DFT results

PBE+U gives EuCa₄Zn₅Ge₅ in P3m1 an enthalpy of formation of -0.50 eV/atom.
PBE gives AgZnSi in P6̄m2 an enthalpy of formation of 0.25 eV/atom.